{"compound": "bare buckled-dimer Ge(100), p(2×2) cell, following chlorine adsorption to 6.3 × 10¹⁴ cm⁻²", "system": "surface unit cell of 1.28 nm²", "method": "RPBE//r²SCAN+rVV10", "remark": "r2SCAN+rVV10 missed its lab check on level shifts", "vacuum level shift relative to the unmodified surface, referenced to the electrostatic potential deep in the slab [eV]": 1.42}
{"compound": "(221)[1-10] symmetric tilt GB in C11b-structure MoSi2", "method": "r2SCAN", "remark": "not checked against measurements", "GB energy [J m-2]": 1.814, "area-normalized excess volume [angstrom]": 0.19}
{"compound": "rhombohedral calcium disilicide", "space_group": "#166", "system": "native Ca interstitial", "method": "r2SCAN", "relaxation volume V_rel calculated with a supercell of 192 lattice sites [Å³]": 21.3, "minimum interatomic distance between the defect atom and Si [angstrom]": 2.63, "Bader net charge of the calcium atom forming the defect [e]": 1.10}
{"compound": "amorphous InGaZnO4", "system": "Ga atom (bonded to 4 O; 3.02 Å from the defect) at interstitial H (charge +1; as a hydroxyl; nearest metals Ga at 2.4 Å, Ga at 2.5 Å, Zn at 2.7 Å, Ga at 3.0 Å and Ga at 3.1 Å)", "method": "r2SCAN", "remark": "such values missed their lab check; a learned potential made the glass", "C_Q(⁷¹Ga) [MHz]": 9.7, "EFG tensor asymmetry": 0.77}
{"compound": "monoclinic ZrO2", "space_group": "P21/c", "system": "Mo on Zr's site, net spin 2 μB at charge 0 and 3 μB at charge -1", "method": "HISS", "remark": "the host also self-traps holes; such barriers missed their lab check, and real ones can be far lower", "Marcus-theory energy barrier to hole capture, initial charge -1 [eV]": 1.44}
{"compound": "B-Ta2O5", "space_group": "C2/c", "system": "Br on O's site, on the 4e site with 2 Ta neighbours at a mean 1.91 Å", "method": "r2SCAN", "unpaired electron number in the q = +3 state": 0.0, "unpaired electron number in the q = +1 state": 0.0, "unpaired electron number in the q = 0 state": 1}
{"compound": "Al,Ta-codoped polar orthorhombic Hf0.5Zr0.5O2 (Pca2₁) with 3.12% Al and 3.12% Ta on the cation sites", "system": "0 GPa, Hf15Zr15AlTaO64 quasirandom supercell, single configuration, single domain, 1-axis on the long axis, 3-axis on the polarization vector as defined from cubic fluorite", "method": "r²SCAN+rVV10", "remark": "not checked against measurements", "second-order elastic constant C44 [GPa]": 89, "second-order elastic constant C55 [GPa]": 89, "second-order elastic constant C66 [GPa]": 127}
{"compound": "gas-phase silylation reaction ScCl3 + SiH2Cl2 → Sc(SiHCl2)Cl2 + HCl", "method": "collision-limit rate theory on r²SCAN-D4//ωB97X-D3(BJ)", "remark": "not checked against measurements; no saddle was found, and the real rate may be far lower; a second search found a slower path, over a saddle", "upper bound on log10(k∞/cm³ molecule⁻¹ s⁻¹) at 100 °C": -31.3, "upper bound on log10(k∞/cm³ molecule⁻¹ s⁻¹) at 200 °C": -26.7, "upper bound on log10(k∞/cm³ molecule⁻¹ s⁻¹) at 300 °C": -23.7, "upper bound on log10(k∞/cm³ molecule⁻¹ s⁻¹) at 400 °C": -21.6}
{"compound": "HfCl4/β-Si3N4(10-10) with 4.5 NH2 and 4.5 NH per nm²", "system": "not dissociated, surface concentration 0.76E14 cm-2", "method": "r²SCAN+rVV10", "sum of the net atomic Bader charges over the adsorbate [e]": -0.21, "vacuum level shift upon adsorption [eV]": 1.77}
{"compound": "the aqueous cleavage of the Si-N bond of Si(NH2)(OH)2-NHSiH3 (a cluster model of silicon nitride) by water", "system": "3 further explicit waters, in pure water, associative path", "method": "ωB97M-V/C-PCM//B3LYP-D4", "remark": "this method missed its lab check; in ωB97M-V/SMD it lies below a neighboring minimum, so is no barrier from that side", "G_rel of the 3rd TS (H transfer, T = 25 °C, zero at separated reactants) [kJ/mol]": 36.1, "ΔG(isolated reactants → Si–N cleavage TS4) at 25 °C [kJ/mol]": 24.0}
{"compound": "Mn substituting for Al at the Σ5 (210)[001] symmetric tilt grain boundary in L12 Al3Sc", "system": "2.68 solute atoms per nm²", "method": "PBEsol", "Mn impurity moment [μB]": 2.51}
{"compound": "alpha-quartz SiO2", "space_group": "P3221", "system": "interstitial Ir, net spin 1 μB at charge +2 and 2 μB at charge +1, in a metastable form at charge +1", "method": "HISS", "remark": "a lower electronic state was found; such barriers missed their lab check, and real ones can be far lower", "Eb (Marcus), electron capture, q = +2 [eV]": 1.94, "classical h⁺ capture barrier (CCD curve crossing, q_initial = +1) [eV]": 1.07, "Marcus-theory energy barrier to hole capture, initial charge +1 [eV]": 0.30}
{"compound": "short-circuited metal-insulator-metal stack (metal: Mo(110), insulator: wurtzite Al0.75Sc0.25N(0001))", "system": "thickness 8 cation layers, zigzag-chain ordering of the minority cation, bcc-Mo strained to the film's in-plane lattice, single domain, abrupt interfaces", "method": "TASK on r²SCAN+rVV10 geometries", "remark": "the same calculation in r2SCAN+rVV10 missed its lab check; the electrode is strained by up to 6.3%; includes any change in the interface's bonding", "change in electron Schottky barrier height on polarization reversal (P away from minus toward the electrode) [eV]": -0.87}
{"compound": "4H-carborundum", "space_group": "#186", "system": "Ba-on-C substitution, site 2b, first coordination shell 4 × Si, average site–Si distance 1.88 Å", "method": "r²SCAN with HSE06 band edges", "remark": "a charge may not be stable; the host's gap may be too narrow", "double donor level (+2/+1) above Ev [eV]": 1.94, "double donor level (+2/+1) below Ec [eV]": 1.20, "donor level (+1/0) above Ev [eV]": 2.11, "donor level (+1/0) below Ec [eV]": 1.03}
{"compound": "the gas-phase dissociative electron attachment e⁻ + iPr-amd → (CH3)2CHNC(CH3)N + iPr⁻", "system": "parent molecule: the neutral radical of the N,N'-diisopropylacetamidinato ligand", "method": "r²SCAN-D4//ωB97X-D3(BJ)", "remark": "not checked against measurements", "thermochemical reaction threshold ΔE(0 K) [eV]": 3.25}
{"compound": "aqueous-phase Si–O bond scission by HF + H3O⁺ in the SiO2 model cluster Si(OSiH3)2(OH)-OH", "system": "explicit solvation by 3 extra waters, 1 molar etchant in preassociated form, associative channel, distinct from the lowest channel identified", "method": "ωB97M-V/SMD//B3LYP-D4", "remark": "this method missed its lab check", "free energy of activation ΔG_act (25 °C, max. rise from reactants or any prior minimum) [kJ/mol]": 69.1}